crystal  symmetry  method  remark  highest zone-center phonon [cm⁻¹]
cubic perovskite RbHgF3  -  r2SCAN meta-GGA  without LO-TO splitting  387
CaMnF4  I4/mcm  r²SCAN+U  has imaginary modes; without LO-TO splitting  427
Z phase (CrNbN)  -  r2SCAN meta-GGA  without LO-TO splitting  569
beta-zirconium monosilicide  Cmcm  r2SCAN meta-GGA  without LO-TO splitting  401